compound & space group & system & functional & remark & result \\
\hline
SrSnTi2O6 & Amm2 & - & revPBE & - & energy of formation -2.66 eV/atom \\
In$_2$Ga$_2$P$_3$As & Pmm2, #25 & +1% uniaxial strain along [100] & DFT-LDA & - & volume 22.9 Å³/atom \\
HfZrTi$_2$O$_8$ & C222, #21 & +4.5% biaxial strain in the (001) plane, other dimensions held & DFT (PBE) & - & calculated band gap 2.10 eV \\
Pb2GeSe3 & P-3m1 & - & DFT-LDA & - & volume 24.9 Å³/atom \\
Zr$_3$Ag$_3$Zn$_2$ & Pmm2, #25 & on the lattice of Zr3Ag3Hg2 & DFT-LDA & - & density of states within about 0.2 eV of the Fermi level 0.637 states/eV per atom \\
MnCoPd2 & Pmmm & - & DFT (PBEsol) & - & net moment 1.59 μB/atom \\
Ag$_5$CuSn$_2$ & Pmm2, #25 & -0.75% uniaxial strain along [100] & PW91 & - & density of states within about 0.2 eV of the Fermi level 0.276 states/eV per atom \\
Sc$_4$In$_3$N$_7$ & C2/m, #12 & -1% uniaxial strain along [010] & HSE06 hybrid DFT & - & calculated band gap 2.57 eV \\
MgZn$_4$S$_5$ & R3m, #160 & at 4 GPa & BLYP & - & volume 20.8 Å³/atom \\
Pb3SnSe2Te2 & Pmmm & - & PET-MAD-S 1.6 (machine-learned potential) & - & volume 32.0 Å³/atom \\
RuCoCu$_4$Al$_6$ & P2/m, #10 & at 6 GPa & PW91 & - & density of states within about 0.4 eV of the Fermi level 0.431 states/eV per atom \\
Ta$_2$Si & I4/mcm, #140 & +2% biaxial strain in the (100) plane, other dimensions held & DFT-LDA & without LO-TO splitting & top optical phonon 405 cm-1 \\
W$_2$SeS$_3$ & - & 2D sheet & DFT-LDA & - & mean distance to the nearest neighbour 2.405 Å; height between the outermost atoms 3.278 Å; lattice constant a 3.155 Å; lattice constant b 5.459 Å; mean distance from the W site to its 6 nearest neighbours 2.418 Å \\
InGaSe$_2$ & - & 2D sheet & r2SCAN+SOC & - & mean in-plane Young's modulus of the sheet 62.35 N/m \\
Pt$_3$NiAl$_4$ & R3, #146 & -0.5% biaxial strain in the (0001) plane & EAM (force field) & - & energy relative to the unstrained cell 0.332 meV/atom; mean in-plane stress, positive in tension -0.629 GPa \\
SnSi$_3$Ge$_4$ & Cm, #8 & +0.75% biaxial strain in the (100) plane & PET-OMat-S (machine-learned potential) & - & energy relative to the unstrained cell 1.194 meV/atom; mean in-plane stress, positive in tension 1.081 GPa \\
L10 MnPd & P4/mmm, #123 & - & rSCAN & doubtful: it includes the strain energy of another functional's geometry & energy of formation -0.50 eV/atom \\
In$_3$BP$_4$ & P-43m, #215 & - & WC & - & mean electron mass 0.27 m_e \\
MgLaLuO4 & I4mm & - & HSE06@PBE & - & calculated band gap 4.67 eV \\
SnSi5Ge6 & Pm & - & GFN1-xTB (tight binding) & - & mean electron mass 0.34 m_e \\
InAl$_3$Sb$_4$ & P-4m2, #115 & - & DFT-LDA & - & density 4.736 g/cm³; mean distance to the nearest neighbour 2.674 Å; lattice constant a 4.396 Å; lattice constant c 12.39 Å; mean distance from the In site to its 4 nearest neighbours 2.770 Å \\
MgIrAs$_2$ & R3m, #160 & - & DFT (PBE) & - & density 6.351 g/cm³; mean distance to the nearest neighbour 2.425 Å; lattice constant a 4.065 Å; lattice constant c 20.09 Å; mean distance from the As site to its first shell of neighbours 2.475 Å \\
BiScSe2Te & R3m & - & PET-MAD-S 1.6+D3(BJ) (machine-learned potential) & - & bulk modulus 38 GPa \\
TiPt$_2$NiSi$_4$ & Pm, #6 & +0.8% biaxial strain in the (010) plane & DFT (PBEsol) & - & volume 14.5 Å³/atom \\